Simulation summary

| compound | space group | system | method | mean density of states in a window of roughly ±0.4 eV centred on E_F [states/eV per atom] |
|---|---|---|---|---|
| InAg₃ | C2/m | - | WC | 0.307 |
| YGe₂ | Fddd | - | HISS | 0.295 |
| Sn₃GaRh₄La₂ | C222 | lead-on-tin substitution (4-fold site), sublattice concentration 1/9 | DFT (PBEsol) | 0.687 |
| Zn₄Pt₄La₃ | C2/m | cadmium-on-zinc substitution, sublattice concentration 1/12 | N12 | 0.544 |
| Mo₃TiTe₈ | Cm | chlorine-on-tellurium substitution (site 1 of 4), sublattice concentration 1/16 | r2SCAN+SOC | 0.371 |
| ZrTiMoCu | F-43m | neutral Ti-on-Mo antisite, 32-atom cell | HSE06 hybrid DFT | 0.602 |
| Au4CuInSn6 | R3 | Li substituting for Au (site 1 of 4), 1 in 8 | HSE06 hybrid DFT | 0.352 |
| Ba4BiTeO | Cmcm | neutral Ba vacancy (13-fold site), 28-atom cell | HSE12s | 0.400 |